Calculated properties

DFT (r2SCAN) gives KTaN2 [Pna2_1] a bulk modulus of 58 GPa. the study of a defect (r²SCAN+rVV10, against HSE06's band edges) predicts that the H(i) defect in BeAl2SbAsTe [P3m1] has a defect's formation energy in mid-gap, under the growth that favours it of 1.14 eV. r²SCAN+rVV10 predicts that SnSbSe2I [P321] has a density of 5.53 g/cm³, an energy above competing phases of 57 meV/atom and a cohesive energy of 2.98 eV/atom. DFT (r2SCAN) gives the (111) surface plane of Ba2HfTaO6 [Fm-3m] a surface energy of 1.46 J/m². r²SCAN+rVV10 predicts that Sc5Te4Se4 [P2/m] has a density of 4.93 g/cm³, an energy above competing phases of 105 meV/atom, a cohesive energy of 4.78 eV/atom and a states at Fermi level of 0.32 per eV per atom. DFT (r2SCAN) gives Ta12C7 [P31m] a bulk modulus of 271 GPa. DFT (r2SCAN) predicts that the (100) surface plane of ordered Cd0.5Zn0.5O [Pmc2_1] has a surface energy of 0.97 J/m². DFT (r2SCAN) gives Rb6W2O9 [I4/m] a volume of 21.9 Å³ per atom. DFT (r2SCAN) gives MgGa2O4 [P4_122] a volume of 10.1 Å³ per atom. hybrid DFT (HSE06) gives MnGaO3 [C2/m] a calculated band gap of 2.83 eV. As measured, TeSeO4 (Cc) has a density of 4.927 g/cm³ (X-ray diffraction). r²SCAN+rVV10 predicts that TeSeO4 [Ima2] has a density of 4.94 g/cm³, an energy above competing phases of -5 meV/atom and a cohesive energy of 3.72 eV/atom. hybrid DFT (HSE06) gives Ca2GaAlO5 [Ima2] a volume of 11.8 Å³ per atom. DFT (r2SCAN) predicts that ordered In0.2Al0.8P [Cmc2_1] has a magnetic moment of 0.00 μB per atom. DFT (r2SCAN) predicts that SrAl2Te2S2 [R-3m] has a formation energy of -1.27 eV per atom. r²SCAN+rVV10 gives CrSn2O4(PO4)2 [P2_1/c] a magnetic moment of 0.00 μB per atom. hybrid DFT (HSE06) predicts that CaZnAsN3 [Cc] has a calculated band gap of 3.62 eV. hybrid DFT (HSE06) predicts that TbCuTeS [P2_1/c] has a density of 7.30 g/cm³ and an energy above competing phases of 29 meV/atom. DFT (r2SCAN) predicts that GaV2O4 [I4_1/amd] has a formation energy of -2.42 eV per atom. DFT (r2SCAN) predicts that Ba2Nb4O7 [I4/mmm] has a density of 6.14 g/cm³, an energy above competing phases of 417 meV/atom, a cohesive energy of 6.16 eV/atom and a states at Fermi level of 0.34 per eV per atom. DFT (r2SCAN) predicts that Zr5Sn4 [P6_3/mcm] has a density of 7.69 g/cm³, an energy above competing phases of -38 meV/atom, a cohesive energy of 5.23 eV/atom and a states at Fermi level of 0.48 per eV per atom. DFT (r2SCAN) gives the (001) surface of KSrTiTaN4 [P4/nmm] a surface energy of 0.22 J/m². DFT (r2SCAN) gives Hf2Zr2Hg2C3 [P-3m1] a volume of 16.0 Å³ per atom. DFT (PBEsol) predicts that CeZr2C2N [P4/nmm] has a volume of 13.7 Å³ per atom. r²SCAN+rVV10 gives LiHg22Cd8CmS32 [P-42m] a bulk modulus of 59 GPa.